First-principles data

At the DD-RSH-CAM level, Be on Y's site in rhombohedral YOF in R-3m shows a minimum Be–O interatomic distance in charge state -1 of 1.58 angstrom and a displacement of Be from the lattice site in charge state -1 of 1.10 angstrom.

At the DD-RSH-CAM level, Be on the Mg site in normal spinel MgAl2O4 shows a minimum Be–O interatomic distance in charge state +2 of 1.66 angstrom, a displacement of Be from the lattice site in charge state +2 of 0.31 angstrom, a minimum Be–O interatomic distance in charge state +1 of 1.63 angstrom, a displacement of Be from the lattice site in charge state +1 of 0.56 angstrom, a minimum Be–O interatomic distance in charge state 0 of 1.78 angstrom and a displacement of Be from the lattice site in charge state 0 of 0.00 angstrom.